Simulation summary

formula, space group, case, method, remark, result
LiHf2N3, "Immm, No. 71", -, DFT (r2SCAN), -, mean atomic volume 11.3 Å^3/atom
TiAuCd3, "P4/nmm, No. 129", -, r2SCAN+rVV10, -, transport spin polarisation Pt (negative for minority spin) 0.0 %; root-mean-square band velocity at EF 7.54 10⁵ m/s; lowest intraband plasma frequency over all polarization directions 3.54 eV; ρλ product 14.4 10⁻¹⁶ Ω m²; resistivity–mean free path product along the most favorable axis 12.1 10⁻¹⁶ Ω m²; highest ρλ among the transport axes 23.4 10⁻¹⁶ Ω m²
PrCu2Ga, "Fm-3m, No. 225", -, DFT (r2SCAN), -, crystallographic density Dx 7.83 g/cm³; density of states at the Fermi level 0.322 per eV per atom
InTaO3, "R-3, No. 148", -, DFT (r2SCAN), -, calculated minimum direct band gap 1.98 eV
NbO2(ClO2), "P21, No. 4", -, DFT (r2SCAN), -, electronic part of the relative permittivity (εel) 4.14
MgSbSe2I, "C2/m, No. 12", -, r2SCAN+rVV10, -, formation energy per atom -0.82 eV per atom
BaAg2GaAs, "I4mm, No. 107", -, DFT-LDA, -, crystallographic density Dx 7.71 g/cm³; density of states at the Fermi level 0.32 per eV per atom
ZnIBr2Cl, C2/c, -, r2SCAN+rVV10, -, mean atomic volume 32.8 Å^3/atom
Zr2Nb5Zn, R-3m, -, DFT (r2SCAN), -, magnetization M 0.00 μB per atom
rhombohedral CsGeCl3, R3m, -, DFT (r2SCAN), -, r2SCAN electronic dielectric constant 3.92
ordered Rb0.5Na0.5H, "R-3m, No. 166", -, r2SCAN+rVV10, -, formation energy per atom -0.23 eV per atom
RaSr, Pm-3m, -, linear response in PBEsol, -, electron-phonon coupling constant λ 0.24
Rb4ZnBeO4, "I222, No. 23", -, hybrid DFT (HSE06), -, mean atomic volume 18.1 Å^3/atom
MgTi4C2S, P63/mmc, -, DFT (r2SCAN), -, mean atomic volume 14.0 Å^3/atom
IrPdB, "Fdd2, No. 43", -, DFT (r2SCAN), -, hyperbolic bandwidth 0.00 eV; C* (CIE L*C*h) 1; L* value 76; colour coordinate a* 1; CIELAB yellow-blue coordinate b* 1; minimum plasma energy over polarizations 2.72 eV
LiTi3N4, "I4/mmm, No. 139", -, DFT (r2SCAN), -, crystallographic density Dx 4.69 g/cm³; energy above the convex hull of competing phases 24 meV/atom; E_coh 6.06 eV per atom; density of states at the Fermi level 0.17 per eV per atom
AuGaCl4, "I4/mcm, No. 140", -, rev-vdW-DF2, -, mean atomic volume 26.2 Å^3/atom
antiperovskite Sc3InC, Pm-3m, -, DFT (r2SCAN), -, magnetization M 0.00 μB per atom
Mg3Ga, "Pm-3m, No. 221", -, DFT (r2SCAN), -, crystallographic density Dx 2.95 g/cm³; energy above the convex hull of competing phases 45 meV/atom; E_coh 2.07 eV per atom; density of states at the Fermi level 0.37 per eV per atom
SrCuAs, "P63/mmc, No. 194", -, DFT (r2SCAN), -, minimum frequency of the Γ-point optical and cell-doubling zone-boundary phonons (r2SCAN) 49 1/cm
Tl3SbTe3, "P1, No. 1", "gap: HSE06, wavelength: 589, thickness: 500", "r2SCAN+rVV10 with independent particles and HSE06's gap, where absorption reaches 1 per μm", "by direct transitions alone, 0.48 eV above the indirect gap", E(α = 1 μm⁻¹) 1.29 eV
TlYSe2, "P63/mmc, No. 194", -, r2SCAN+rVV10, -, magnetization M 0.00 μB per atom
Sr2PdO3, "Immm, No. 71", -, hybrid DFT (HSE06), -, magnetization M 0.00 μB per atom
Rb2BiCl3F2, P21/m, -, r2SCAN+rVV10, -, frequency of the softest optical mode at the Brillouin-zone center 18 1/cm; highest phonon frequency at Γ with the non-analytical term correction 406 1/cm